reaction of adsorbed cyclo[CCHCHCHCHCH] with adsorbed O to adsorbed cyclo[CCCHCHCHCH] and OH on Ru(0001) by RPBE//rev-vdW-DF2 (remark: not checked against measurements) → reaction energy (each species adsorbed separately) 0.58 eV
gas-phase dissociation GeMe2(OMe) → GeMe(OMe) + CH3 by B2GP-PLYP-D3(BJ)//ωB97X-D3(BJ) (remark: not checked against measurements) → bond dissociation energy at 0 K 1.50 eV
SiC (P6_3mc), Zr on Si's site at the double Shockley stacking fault (6,2) on (0001), polytype 4H, Zhdanov numbers along the outward normal of the Si face, net charge 0 by HSE06 on r2SCAN geometries (VASP) (remark: not checked against measurements) → segregation energy (on the site nearest the fault plane, negative if bound, from the bulk's cubic site) 0.223 eV, segregation energy (on the lowest site near the fault, negative if bound, from the bulk's cubic site) 0.214 eV
O-covered TiN(111) (1 ML O in the sites the next N layer would occupy), 1/3 of the O carrying H, reaction O-H* + MoO2Cl2 → O-MoOCl2(OH)*, 10 Pa gas pressure, 0.93 nm² cell by transition-state theory on rev-vdW-DF2//r2SCAN+rVV10 (remark: this method missed its lab check on sticking probabilities; crowded by its periodic images; the adsorbed molecule is an ion) → log10 of the rate constant of the reaction from the adsorbed state in s⁻¹ (250 °C) 12.7